DFT (r2SCAN) run on Sc5Se5S2 (C2/m) finished: atomic volume = 21.3 Å³/atom